DFT results

With DFT-r2SCAN, we obtain for an unsaturated bond on a Ga atom bonded to three As atoms, close to the interface of HfO2 on GaAs(110) (1.0 Å into the GaAs from interface 2, the lower (110) face of GaAs against HfO2, total charge 0, reaction: Ga• + HF → Ga-F + H) (remark: one path at one site in one model; not checked against measurements) a ΔE of reaction, isolated reactants to isolated products of 0.44 eV.

Calculations on a Ga dangling bond (backed by three N) near the interface of SiO2 on the polar faces of GaN (0.7 Å into the GaN from interface 1, the Ga face, (0001), of GaN against SiO2, total charge 0, reaction: Ga• + H2 → Ga-H + H) with LC-ωPBE (remark: one path at one site in one model; an end point may not be fully relaxed; not checked against measurements) yield a ΔE of reaction, isolated reactants to isolated products of 1.04 eV.

With DFT-r2SCAN, we obtain for near-interface trivalent germanium (two Ge back bonds, one O back bond), Al2O3 on Ge(001) (0.9 Å into the Ge from interface 1, the upper (001) face of Ge against Al2O3, total charge 0, reaction: Ge• + H2 → Ge-H + H) (remark: one path at one site in one model; not checked against measurements) a ΔE of reaction, isolated reactants to isolated products of 1.55 eV.

With r²SCAN+rVV10, we obtain for a Si dangling bond (backed by three Si, a centre of the Pb family) near the interface of Si(001)/SiO2 interface, model 3 (0.9 Å into the Si from interface 1, total charge 0, reaction: Si• + H2 → Si-H + H) (remark: one path at one site in one model; the same calculation in HSE06 missed its lab check) a ΔE of reaction, isolated reactants to isolated products of 1.20 eV.

Calculations on a •N≡Ga3 center near the interface of HfO2 on GaN(0001) (1.2 Å into the GaN from interface 2, the N face, (000-1), of GaN against HfO2, total charge 0, reaction: N• + H2 → N-H + H) with RPBE (remark: one path at one site in one model; not checked against measurements) yield a ΔE of reaction, isolated reactants to isolated products of 0.30 eV.

Calculations on a Si DB backed by three Si atoms near the Si(001)/Al2O3 interface (0.9 Å into the Si from interface 1, the upper (001) face of Si against Al2O3, total charge 0, reaction: Si• + H2 → Si-H + H) with LC-ωPBE (remark: one path at one site in one model; the bonds that change differ from those named; the same calculation in HSE06 missed its lab check) yield a ΔE of reaction, isolated reactants to isolated products of 1.22 eV.

With HISS, we obtain for an unsaturated bond on a Ga atom bonded to three N atoms, close to the interface of SiO2 on the polar faces of Al0.25Ga0.75N (0.6 Å into the Al0.25Ga0.75N from interface 1, the metal face, (0001), of Al0.25Ga0.75N against SiO2, total charge 0, reaction: Ga• + H2 → Ga-H + H) (remark: one path at one site in one model; not checked against measurements) a ΔE of reaction, isolated reactants to isolated products of 1.08 eV.

Calculations on AsGaIn≡As• near Al2O3 on As-terminated In0.5Ga0.5As(001) (1.4 Å into the In0.5Ga0.5As from interface 2, the lower As-terminated (001) face of In0.5Ga0.5As against Al2O3, total charge 0, reaction: As• + HCl → As-Cl + H) with HISS (remark: one path at one site in one model; the dangling bond's spin starts on another atom; not checked against measurements) yield a ΔE of reaction, isolated reactants to isolated products of 1.93 eV.